1. InGaZnO4 (P2/m), complex of a Hf dopant on an In site and a Zn-on-Ga antisite, cation-ordered structure, lowest-energy configuration for each charge state: DFT-r2SCAN (remark: not checked against measurements) relaxation volume (charge 0) 1.2 Å³, slope of the formation energy with tensile biaxial strain in the (001) plane (charge 0) -17 meV/%, slope of the formation energy with tensile strain under uniaxial stress along [100] (charge 0) -6 meV/%
2. InP (F-43m), N substituting for P at an intrinsic stacking fault (ISF) on (111), charge state 0: r²SCAN (VASP) relaxation volume (far from the fault) -25.1 Å³
3. rutile SnO2 (P42/mnm), vacancy of Sn next to interstitial H, in its lowest form at each charge: DFT-r2SCAN (remark: not checked against measurements) relaxation volume (charge -3, Fermi level at the valence band top) 7.6 Å³, relaxation volume (charge -3, Fermi level at the conduction band bottom) -18.1 Å³, slope of the formation energy with tensile biaxial strain in the (001) plane (charge -3, Fermi level at the valence band top) -171 meV/%, slope of the formation energy with tensile strain under uniaxial stress along [100] (charge -3, Fermi level at the valence band top) -34 meV/%
4. α-Al, Ge-vacancy complex, minimum-energy geometry along the jump path: DFT-r2SCAN (remark: the same calculation in PBEsol missed its lab check) relaxation volume -2.7 Å³
5. diamond (C), Ga in an interstitial position, minimum-energy geometry along the jump path: DFT-r2SCAN (remark: a rival form or path lies close; this method missed its lab check) relaxation volume (charge +1, Fermi level at the valence band top) 20.5 Å³, relaxation volume (charge +1, Fermi level at the conduction band bottom) 21.3 Å³
6. zinc blende ZnS, N dopant on a S site, charge-state-specific ground-state geometry: DFT-r2SCAN (remark: not checked against measurements) relaxation volume (charge 0) -10.5 Å³, slope of the formation energy with tensile biaxial strain in the (001) plane (charge 0) 41 meV/%, slope of the formation energy with tensile strain under uniaxial stress along [110] (charge 0, minimum over orientations) 19 meV/%, slope of the formation energy with tensile strain under uniaxial stress along [110] (charge 0, maximum over orientations) 23 meV/%
7. c-In2O3, Be in an interstitial position, minimum-energy geometry along the jump path: DFT-r2SCAN (remark: a rival form or path lies close; not checked against measurements) relaxation volume (charge +2, Fermi level at the valence band top) 11.6 Å³, relaxation volume (charge +2, Fermi level at the conduction band bottom) 22.4 Å³
8. hexagonal GaN, complex of a B dopant on a Ga site and H in an interstitial position, charge-state-specific ground-state geometry: DD-r²SCAN (remark: not checked against measurements) relaxation volume (charge +1, Fermi level at the valence band top) -4.5 Å³, relaxation volume (charge +1, Fermi level at the conduction band bottom) 1.5 Å³, slope of the formation energy with tensile biaxial strain in the (001) plane (charge +1, Fermi level at the valence band top) 5 meV/%, slope of the formation energy with tensile strain under uniaxial stress along [100] (charge +1, Fermi level at the valence band top, minimum over orientations) -42 meV/%, slope of the formation energy with tensile strain under uniaxial stress along [100] (charge +1, Fermi level at the valence band top, maximum over orientations) 88 meV/%
9. rock-salt ZrN (Fm-3m), C on N's site: DFT-r2SCAN (remark: not checked against measurements) relaxation volume 2.1 Å³, slope of the formation energy with tensile biaxial strain in the (001) plane -54 meV/%, slope of the formation energy with tensile strain under uniaxial stress along [100] -22 meV/%
10. MgO (Fm-3m), F in an interstitial position, minimum-energy geometry along the jump path: DFT-HSE06 (remark: not checked against measurements) relaxation volume (charge -1, Fermi level at the valence band top) 19.4 Å³, relaxation volume (charge -1, Fermi level at the conduction band bottom) 9.1 Å³
11. ZrAl (Cmcm), interstitial Al: DFT-r2SCAN (remark: another form has nearly the same energy) relaxation volume (192-site supercell) 19.4 Å³, distance from the defect atom to the nearest Al atom 2.43 Å
12. cubic GaAs, complex of an As-on-Ga antisite and an O dopant on an As site, charge-state-specific ground-state geometry: DFT-r2SCAN relaxation volume (charge +1, Fermi level at the valence band top) -15.2 Å³, relaxation volume (charge +1, Fermi level at the conduction band bottom) 2.6 Å³, slope of the formation energy with tensile biaxial strain in the (001) plane (charge +1, Fermi level at the valence band top) 79 meV/%, slope of the formation energy with tensile strain under uniaxial stress along [110] (charge +1, Fermi level at the valence band top, minimum over orientations) -27 meV/%, slope of the formation energy with tensile strain under uniaxial stress along [110] (charge +1, Fermi level at the valence band top, maximum over orientations) 104 meV/%
13. CsCl-type RuAl, Al vacancy defect: DFT-r2SCAN (remark: not checked against measurements) relaxation volume -4.5 Å³, change in the total moment from the defect 5.3 μB, slope of the formation energy with tensile biaxial strain in the (001) plane 67 meV/%, slope of the formation energy with tensile strain under uniaxial stress along [100] 23 meV/%
14. B31 NiSi, complex of a Zr dopant on a Ni site and a Ni vacancy defect, minimum-energy geometry along the jump path: DFT-PBEsol (remark: a rival form or path lies close; not checked against measurements) relaxation volume 6.4 Å³
15. Al6Re (Cmcm), interstitial Al: DFT-r2SCAN (remark: a host atom left its site as it relaxed; another form has nearly the same energy) relaxation volume (224-site supercell) 8.5 Å³, distance from the defect atom to the nearest Al atom 2.46 Å
16. Al3Zr (I4/mmm), Zr self-interstitial, D0_23 structure: DFT-r2SCAN (remark: another form may be the real one) relaxation volume (200-site supercell) 29.2 Å³, distance from the defect atom to the nearest Al atom 2.60 Å